| compound | case | functional | remark | ¹⁷O quadrupolar coupling constant C_Q [MHz] | asymmetry η_Q of the quadrupole coupling tensor |
|---|---|---|---|---|---|
| amorphous In-Zn oxide (In:Zn = 1:5) | O atom (bonded to 1 In and 3 Zn; 3.21 Å from the defect) at an O vacancy holding two H (charge +2; as one H on metal and a hydroxyl; the missing O was bonded to 4 Zn; nearest metals Zn at 1.9 Å, Zn at 2.0 Å, Zn at 2.2 Å, Zn at 2.4 Å and Zn at 2.7 Å) | r2SCAN | such values missed their lab check; a learned potential made the glass | -1.78 | 0.61 |